Computed values

Li1 O3 Ta1 in R3c, No. 161, isostructural with LiNbO3 by DFT (r2SCAN) → Bader charge of O on the site beside 2 Ta and 2 Li -1.29 e
baddeleyite-type HfO2, H_i–Ta_Hf center, spin magnetic moments of 0 and 1 μB in charge states 0 and -1, respectively by DD-r2SCAN (remark: from an extrapolated curve; such barriers missed their lab check, and real ones can be far lower) → classical electron capture barrier at charge 0 from the configuration coordinate diagram 0.02 eV
hydroxylated α-Al2O3(0001) surface with 15.3 bridging OH groups per nm², band of the O-H stretch of OH bonded to two Al (one mode per cell) at the reacting site before the step O-SiMe3* + Al2Me6 → O-Al2Me5* + SiMe4 (earlier: SiMe3(NMe2) binds at O-H and loses NMe2 as HNMe2), slab model with a cell area of 1.4 nm² by rev-vdW-DF2 → average length of the stretching bonds 0.968 Å
ordered In0.5Al0.5P in P-4m2, No. 115, C_Al center by DD-RSH-CAM → nearest-neighbor C-P distance (charge state +1) 1.98 Å, C displacement from the ideal lattice site, charge state +1 0.00 Å, nearest-neighbor C-P distance (charge state 0) 1.85 Å, C displacement from the ideal lattice site, charge state 0 0.61 Å, nearest-neighbor C-P distance (charge state -1) 1.80 Å, C displacement from the ideal lattice site, charge state -1 0.83 Å